Calculated properties

When C8H6N2O2Te4 (P-1, #2) is calculated with HSE06+D3(BJ), the electronic DOS in a window of about ±0.4 eV centered on the Fermi energy is 0.057 states/eV per atom.

When niobium mononitride (NbN) (Cmcm, #63) is calculated with WC, the electronic DOS in a window of about ±0.4 eV centered on the Fermi energy is 0.321 states/eV per atom.

When ordered Mg3Pd4Sb0.5As0.5 (P2/m, #10) ((001) in-plane biaxial strain of +1%, no out-of-plane cell relaxation) is calculated with PBEsol, the electronic DOS in a window of about ±0.4 eV centered on the Fermi energy is 0.349 states/eV per atom, the E_strain is 2.580 meV atom⁻¹ and the average in-plane stress (tensile positive) is 2.584 GPa.

We ran HSE12 on Ti4InAs3 (P63/mmc) and found that its electronic DOS in a window of about ±0.4 eV centered on the Fermi energy is 0.401 states/eV per atom.

When TaMo3S5Te3 (Pm, #6) is calculated with r²SCAN+D3(BJ), the electronic DOS in a window of about ±0.4 eV centered on the Fermi energy is 0.360 states/eV per atom.

We ran PBEsol+U+SOC on Rb2CrCl2Br2 (I4/mmm, #139) (ferromagnetically ordered) and found that its electronic DOS in a window of about ±0.4 eV centered on the Fermi energy is 0.122 states/eV per atom, its maximum site-projected spin moment is 3.887 μ_B and its largest absolute orbital contribution to an atom's magnetic moment is 0.008 μ_B.

When PdIn2 (I4/mcm) is calculated with LDA, the electronic DOS in a window of about ±0.4 eV centered on the Fermi energy is 0.402 states/eV per atom.

We ran TASK on Ba3SrRh2O9 (P-3m1) (at 6 GPa) and found that its electronic DOS in a window of about ±0.4 eV centered on the Fermi energy is 0.289 states/eV per atom, its spin polarisation near the Fermi level is -90.41 % and its maximum site-projected spin moment is 1.170 μ_B.

We ran HISS on TiZr2Ru4Ge2Si2 (Immm, #71) and found that its electronic DOS in a window of about ±0.4 eV centered on the Fermi energy is 0.336 states/eV per atom.

When Sc3CoRh2Pt6 (C2/m, #12) ((001) in-plane biaxial strain of -3.6%, no out-of-plane cell relaxation) is calculated with BEEF-vdW, the electronic DOS in a window of about ±0.4 eV centered on the Fermi energy is 0.795 states/eV per atom, the spin polarisation near the Fermi level is -14.35 % and the maximum site-projected spin moment is 1.424 μ_B.

We ran r2SCAN on TaIr3 (R-3m) and found that its electronic DOS in a window of about ±0.4 eV centered on the Fermi energy is 0.365 states/eV per atom, its G_H is 210.6 GPa, its polycrystalline Young's modulus (Hill) is 526.3 GPa, its energy difference ΔE with respect to the Pm-3m phase is 7.04 meV atom⁻¹, its Poisson's ratio (Hill) is 0.249 and its polycrystalline longitudinal sound velocity is 5.451 km/s.

We ran BEEF-vdW on NiPtTe10 (C2/m) (+2% biaxial strain in the (001) plane) and found that its electronic DOS in a window of about ±0.4 eV centered on the Fermi energy is 0.449 states/eV per atom.